First-principles data

amorphous In-Ga-Zn-O (In:Ga:Zn = 2:1:2), O atom (of a hydroxyl; neighbours In at 2.21 Å (which has 6 O), In at 2.32 Å (6 O), In at 2.34 Å (5 O); H at 0.993 Å; 0.99 Å from the defect) at interstitial H (charge +1; as a hydroxyl; nearest metals In at 2.5 Å, Ga at 2.7 Å, In at 2.7 Å, In at 2.9 Å and Ga at 2.9 Å) | HSE06 ΔSCF on r2SCAN geometries (remark: a learned potential made the glass; without the cell's charged background, about 0.2 eV higher per unit of positive charge) | O 1s chemical shift in binding energy, referenced to the average of all O sites in the defect-free film: 1.60 eV
substitutional Al on the Hf site with a paired O vacancy at the 180° domain boundary on the (010) plane in polar Pca2₁ Hf0.5Zr0.5O2, polar layers in register with no change of tetragonal pattern, alternating cation planes normal to c, complex with q = +1 at (0, 0, 0) and (0.25, -0.25, 0.25) referred to the non-polar parent cell, O site in 3-fold coordination, domain boundary area of 53 Å² per complex, boundary moving while oxygen ions remain in their cation tetrahedra | LDA on r2SCAN+rVV10 geometries (remark: not checked against measurements) | intrinsic domain-wall motion barrier (no defect) for the same wall area: 0.080 eV
gaseous MnS2⁺, triplet, rearranged, cation of: manganese disulfide | ωB97X-D3(BJ) | zero-point energy E_ZP: 0.075 eV
amorphous Al2O3 with 7.2 F per nm², reaction AlI* + 2 F* → Al vacancy + AlF2I(g) at a top Al atom (originally bonded to 2 O and 2 F), 1.11 nm² cell | RPBE//r2SCAN+rVV10 (remark: not checked against measurements; one patch of a glass that a learned potential made; the surface is metastable, as it has a lower form) | energy change on desorption of the etch product: 1.57 eV
adsorbate-free Si(100) with buckled Si-Si dimers in a p(2×2) arrangement, surface Si atom (bonded to 3 Si, and to Al of the adsorbate; 0.1 Å below the adsorbate-free surface's top heavy atom; one of 2 alike) beside reacted AlHMe2 (split into CH4Al (on Si) and CH3 (on Si)), coverage = 0.85/nm2 | PBEsol ΔSCF on r2SCAN+rVV10 geometries (remark: its lab check passed, but had no case like this; other products may be lower) | Si 2p3/2 XPS binding energy referred to the vacuum level of the surface before adsorption and calibrated to a single measured peak: 104.13 eV | Si 2p3/2 chemical shift referenced to the substrate's own Si 2p3/2 line: -0.21 eV
F dopant at the O site of amorphous Ga-Zn-O with cation ratio Ga:Zn = 1:5, n-type limit (E_F at the CBM), ½F2 and ½O2 reservoirs, O site with pre-defect bonds to Zn of 1.90, 1.95, 1.99 and 2.06 Å | HSE06 (relaxed in HSE06) (remark: a learned potential made the glass; not checked against measurements; one site in one model) | defect formation energy, q = +1: -0.28 eV
one In atom on free-standing monolayer 1T-ZrS2 with two S vacancies, one in each face and as close as they can be, where it lands, in a periodic sheet of 46 atoms | HSE06+rVV10 on r2SCAN+rVV10 geometries (remark: the spin state depends on the k-mesh) | top filled electronic level, measured from the vacuum level on the side where the atom sits: -5.06 eV | lowest unoccupied molecular orbital (LUMO) energy with respect to the vacuum on the atom's side of the sheet: -4.75 eV
ligand-exchange pathway from GeCl4 + SiH(CH3)3 to GeHCl3 + SiCl(CH3)3 in the gas phase | transition-state theory with Eckart tunneling on PW6B95-D3(BJ)//ωB97X-D3(BJ) (remark: not checked against measurements) | decadic logarithm of the reaction rate constant in cm³ per molecule per second at 100 °C in the high-pressure limit: -33.4 | decadic logarithm of the reaction rate constant in cm³ per molecule per second at 200 °C in the high-pressure limit: -29.4 | decadic logarithm of the reaction rate constant in cm³ per molecule per second at 300 °C in the high-pressure limit: -26.7 | decadic logarithm of the reaction rate constant in cm³ per molecule per second at 400 °C in the high-pressure limit: -24.8
isolated neutral Ag–Tl atom pair, lowest unrestricted SCF solution located | scalar-relativistic r2SCAN | ⟨S^2⟩ at 0.9 Å separation: 2.01 | ⟨S^2⟩ at 1 Å separation: 2.01 | ⟨S^2⟩ at 1.1 Å separation: 2.02 | ⟨S^2⟩ at 1.2 Å separation: 2.01 | ⟨S^2⟩ at 1.3 Å separation: 2.04 | ⟨S^2⟩ at 1.4 Å separation: 2.01
gallium monophosphide, O_P center, energetically preferred configuration in each charge state | HSE (remark: not checked against measurements) | relaxation volume at charge -1, Fermi level at the top of the valence band: -15.7 Å3 | charge-state -1 relaxation volume, Fermi level pinned to the conduction band edge: -12.6 Å3 | lowest (most negative or least positive) strain derivative of the formation energy among defect orientations, (001) biaxial tension, charge state -1, Fermi level at the valence band maximum: 40 meV/% | biaxial strain coefficient of the defect formation energy ((001) plane, tensile positive), highest value over all orientations, charge state -1, Fermi energy at the valence-band edge: 215 meV/% | strain sensitivity of the defect formation energy under [110] uniaxial tensile stress, signed minimum over orientations (q = -1, Fermi level at VBM): -24 meV/% | strain coefficient of the formation energy (tension positive) for uniaxial loading along [110] with free lateral relaxation, most positive over orientations, charge -1, Fermi level at E_V: 112 meV/%
the bcc W(110) / 1 atomic plane of rock-salt TiN(001) / bcc W(110) junction, listed from the bottom up, matched at 15:12:15 surface cells, strained by up to 2.2%, each crystal's close-packed rows turned from the last one's by 8° then 8° | RPBE (remark: the same calculation in r2SCAN missed its lab check; an idealized interface; a layer is distorted or partly rebuilt; a lower structure may exist) | work of adhesion W_ad of the interface between TiN and the top W layer: 3.51 J m-2
H-terminated 4H-SiC(000-1) (one H per surface C atom), etch step (*Si)3CH + H2O(g) → (*Si)3C(OH) + H2(g) (H2O replacing H), 0.98 nm² surface cell | transition-state theory on rev-vdW-DF2//r2SCAN+rVV10 (remark: r2SCAN+rVV10 missed its lab check on barriers; a lower path may exist; on the hexagonally stacked one of this polytype's two terraces) | log₁₀ of the barrier-crossing rate (s⁻¹ per free site) from the gas phase at 25 °C and 1 Torr: -63.3 | log₁₀ of the barrier-crossing rate (s⁻¹ per free site) from the gas phase at 250 °C and 1 Torr: -34.9 | log₁₀ of the barrier-crossing rate (s⁻¹ per free site) from the gas phase at 600 °C and 1 Torr: -19.6 | log10 of the forward rate constant (s⁻¹) at 25 °C, starting from the adsorbed reactant: -57.1
amorphous AlOF (a-AlOF), reaction Al* + 3 F* + 2 NH3(g) → Al vacancy + AlF3(NH3)2(g) at a top Al atom (originally bonded to 4 F and 2 O), rebuilt surface, 1.39 nm² simulation cell | RPBE//r2SCAN+rVV10 (remark: not checked against measurements; one site of one small amorphous model) | overall energy of reaction per atom etched: 0.93 eV
O vacancy with added 2 H near the interface of orthorhombic Hf0.5Zr0.5O2(100) on amorphous SiO2, in o-Hf0.5Zr0.5O2, 0.3 Å away from interface 1 | HSE (remark: one site in one model; a metastable level; includes a wider rearrangement of the stack; this method missed its lab check) | trap energy above the o-Hf0.5Zr0.5O2 valence band maximum, +2/+1 transition: 4.78 eV | trap energy above the o-Hf0.5Zr0.5O2 valence band maximum, +1/0 transition: 3.00 eV
SiH2I2 on the Ru/Si-terminated CsCl-type RuSi(110) surface | r2SCAN+rVV10//rev-vdW-DF2 (remark: the same calculation in rev-vdW-DF2 missed its lab check) | surface binding energy of the adsorbate, E_b (negative if bound): -2.08 eV | formation energy E_f with respect to gaseous HI, SiH4 and H2: -3.49 eV
a-InGaZnO4 obtained at a quenching rate of 270 K ps⁻¹, Zn atom (bonded to 4 O; 3.08 Å from the defect) at an O vacancy (charge 0; the missing O was bonded to 2 In and 1 Zn; nearest metals Zn at 1.7 Å, In at 1.9 Å, In at 2.4 Å, Zn at 2.9 Å and Zn at 3.1 Å) | LAK on r2SCAN geometries (remark: such values missed their lab check; a learned potential made the glass) | C_Q(⁶⁷Zn): 27.7 MHz
W (Im-3m), free-standing 2.24 nm thick (110) film, 10 atomic layers, 300 K, current along [001] | RPBE on rescaled r2SCAN geometries (remark: not checked against measurements) | width-normalized ballistic conductance at ΔE_F = -0.2 eV: 27.9 G₀/nm | width-normalized ballistic conductance at ΔE_F = -0.1 eV: 28.1 G₀/nm | width-normalized ballistic conductance at ΔE_F = +0.1 eV: 32.1 G₀/nm | width-normalized ballistic conductance at ΔE_F = +0.2 eV: 34.7 G₀/nm
single In adatom on α-cristobalite SiO2(101) with 4.9 F per nm², unreacted with the surface | rev-vdW-DF2 (remark: the same calculation in r2SCAN+rVV10 missed its lab check) | −E_ads, relative to the free atom (positive for stable adsorption): 0.27 eV
Al7BN8 (Cm), In on Al's site, an ordered alloy, on the 4b site with 4 N neighbours at a mean 1.90 Å | HSE (remark: a charge may not be stable) | highest thermodynamically stable charge state: 3 e
Br2 adsorbed on TiN(111) terminated by a NH monolayer that continues the N sublattice, coverage 1.08 per nm², reacted: split into Br (on Ti) and Br (unbound), 1 Br-Br bond opened | r2SCAN+rVV10 (remark: not checked against measurements; an idealized termination) | reactive adsorption energy relative to the gas-phase molecule (negative = exothermic): -2.63 eV
oxidation of the Si-Si bond in the silicon cluster model Si(SiH3)(OH)2-SiH3 by aqueous H2O2/HF, multi-step oxidation pathway, 3 extra explicit waters, 1 mol L⁻¹ pre-associated etchant | ωB97M-V/SMD//B3LYP-D4 (remark: this method missed its lab check) | gas-phase electronic energy term in the Gibbs free energy barrier ΔG‡ at 25 °C: 19.5 kJ mol⁻¹ | continuum solvation contribution to ΔG‡ at 25 °C: 15.2 kJ mol⁻¹ | zero-point correction to the Gibbs free energy barrier at 25 °C: -0.4 kJ mol⁻¹ | thermal enthalpy component of the free energy barrier at 25 °C: -1.7 kJ mol⁻¹ | −TΔ‡S (25 °C): 56.8 kJ mol⁻¹
regular network In-O bond near the interface of a-In3GaZn2O8 with an a-Al2O3 overlayer, 3.3 Å into the amorphous In3GaZn2O8 from interface 2, total charge 0, reaction: In-O + H2 → In-H + H-O | HISS (remark: one path at one site in one model; the bonds that change differ from those named; an end point may not be fully relaxed; the path dips below its end; not checked against measurements) | final-state energy relative to the isolated neutral site and gas-phase H2: 0.56 eV
reaction CuCl* → Cu* + Cl* on Al-terminated θ-CuAl2(001) precovered with 4.1 CH3 per nm², surface cell area 1.46 nm² | harmonic transition-state theory on RPBE//rev-vdW-DF2 (remark: the surface itself rearranges; no saddle, as the path falls straight to the products) | log₁₀ of the reaction probability per gas-surface collision at 300 °C, without blocking by the layer: 0.0
Si(100)-(2×1):H with one H per dimer atom versus amorphous SiO2 with 4.1 OH nm⁻², initial uptake of MoCl5 after the inhibitor butylphosphonic acid (100 Pa; a layer with a one-molecule gap in each cell wherever it stays), 10 Pa precursor partial pressure | transition-state theory on r2SCAN+rVV10 (no better than guessing on published processes) (remark: this method missed its lab check on sticking probabilities; first steps on ideal surfaces, not a film's selectivity; one patch of a glass that a learned potential made; the slab has a lower form; this approach missed its lab check on selectivity) | log10 of the uptake rate on hydrogen-terminated silicon relative to SiO2 at 250 °C: -4.0 | log10 of the uptake rate on hydrogen-terminated silicon relative to SiO2 at 400 °C: -3.7 | log10 of the uptake rate on hydrogen-terminated silicon relative to SiO2 at 550 °C: -3.5
O–H⁺ bonded proton at the (010)-plane 180° domain wall in Pca2₁ orthorhombic Hf0.5Zr0.5O2, wall: locally Pbca with tetragonal pattern reversed and polar layers in register, cation order: alternating planes along c, charge: +1, defect position: (0.25, 0.75, 0.25) in nonpolar parent cell, site: O (CN 3), wall area per defect: 53 Å², wall motion: O crosses cation plane | r2SCAN on r2SCAN+rVV10 geometries (remark: not checked against measurements; uncorrected for its images' field, which can attract the wall) | energy barrier for the domain wall to step through the defect in the easier direction: 0.734 eV | E_a for the wall step through the defect, harder direction: 0.790 eV | overall migration barrier of the domain wall past the defect in the easier direction: 0.869 eV | overall DW propagation barrier across the defect site (harder direction): 0.889 eV
Be-substituted rocksalt MgO (8 Be_Mg per 16-f.u. cell), single quasirandom supercell, lattice fixed at its zero-stress parameters, P1 symmetry, a ≤ b ≤ c in pseudocubic notation, single-domain state at 0 K | r2SCAN+rVV10 with PBEsol's Born charges and ε∞ (remark: this method missed its lab check; the rock-salt cell is probably only metastable; r2SCAN+rVV10 misses the rise in permittivity seen in real (Be,Mg)O films) | smallest principal component of the static permittivity tensor: 9.01 | principal static dielectric constant ε_2 (ε_1 ≤ ε_2 ≤ ε_3): 9.85 | highest principal value of the static permittivity tensor: 24.8
dissociation of adsorbed CH2OH into adsorbed HCHO and H on the Ni/Si-terminated NiSi(111) surface | r2SCAN+rVV10//rev-vdW-DF2 (remark: the same calculation in rev-vdW-DF2 missed its lab check) | activation barrier relative to the adsorbed reactant: 0.31 eV
MFM capacitor of tetragonal (P4mm) BaTiO3 (001) with its TiC(001) top and bottom electrodes shorted, 17 cation planes thick, ending in BaO, rock-salt TiC strained to fit the film, abrupt single-domain model, planes counted from the interface that the polarization points away from | r2SCAN+rVV10 (remark: not checked against measurements; the electrode is strained by up to 8.2%) | PDOS of cation plane 7 at the Fermi level: 0.00073 per eV per cation | PDOS of cation plane 8 at the Fermi level: 0.038 per eV per cation | PDOS of cation plane 9 at the Fermi level: 0.00038 per eV per cation | PDOS of cation plane 10 at the Fermi level: 0.020 per eV per cation | PDOS of cation plane 11 at the Fermi level: 0.00019 per eV per cation | PDOS of cation plane 12 at the Fermi level: 0.0090 per eV per cation
Re(0001) with its terrace covered by 1.0 Br per nm², etch step *ReBr2 + *Br → ReBr3(g) (the Re is an adatom, and takes Br from the terrace), 1.05 nm² surface cell | r2SCAN+rVV10 (remark: not checked against measurements; the open-shell product is less sure) | overall activation energy with desorption included, taken as the largest climb from any state to a later one: 6.96 eV
BHF2* → BHF* + F* on Mo(321) | harmonic transition-state theory on RPBE//rev-vdW-DF2 | lg(k_fwd/s⁻¹) at 200 °C: 12.3 | lg(k_fwd/s⁻¹) at 300 °C: 12.4 | lg(k_fwd/s⁻¹) at 400 °C: 12.5 | log10 k_b (s⁻¹ per site, unit coverages) at 300 °C: 3.2 | log10 of the fraction of gas-phase collisions with the surface that lead to reaction at 300 °C: -0.2
reaction in which water breaks the Si-F bond of aqueous Si(OH)3-F, associative reaction in pure water with 3 more waters included explicitly | LC-ωPBE-D3(BJ)/SMD//B3LYP-D4 (remark: this method missed its lab check; the change with temperature is unreliable) | lg(k/s⁻¹) per bond from Eyring theory in pure H2O at 80 °C: 0.0 | lg(k/s⁻¹) per bond from Eyring theory in pure H2O at 160 °C: 0.7
clean Cu(111) surface, reaction SiH3(NiPr2) → C6H16NSi* + H* (by C-H scission; SiH3(NiPr2) = (diisopropylamino)silane), cell footprint 0.88 nm², gas pressure set to 10 Pa | transition-state theory on optB88-vdW//r2SCAN+rVV10 (remark: r2SCAN+rVV10 missed its lab check on sticking probabilities; assumes that the H is carried off; with estimated vibrations) | log10 of the net rate per site in s⁻¹ at 150 °C, for this reaction in the absence of competing ones: -5.5 | log10 of the net rate per site in s⁻¹ at 250 °C, for this reaction in the absence of competing ones: -4.7 | log10 of the net rate per site in s⁻¹ at 350 °C, for this reaction in the absence of competing ones: -4.1 | log10 of the net rate per site in s⁻¹ at 450 °C, for this reaction in the absence of competing ones: -3.6